First-principles data

formula	method	Re-Si bond length to the leaving ligand in the reactant [Å]	overall Wiberg-Mayer bond order between the leaving ligand and the rest of the complex	relaxed force constant of the bond that breaks [N/m]	atoms-in-molecules (AIM) charge on the leaving ligand in the reactant [e]	electronic bond dissociation energy without fragment relaxation [kJ mol⁻¹]
gas-phase reaction Re(SiH3)(CO)5 → Re(CO)5 + SiH3	PBE0-D3(BJ)	2.578	0.50	134	-0.04	295